slab model of the orthorhombic Pca21 HfO₂ (101) surface (free-standing, 8 cation layers), polar axis c, with 1 × (3 O replaced by 2 N) on each face per 36 Å² cell, faces named by its polarization as cut by LDA on r2SCAN+rVV10 geometries (remark: not checked against measurements) => bulk energy of the parent phase with respect to monoclinic P21/c bulk 48.6 meV per cation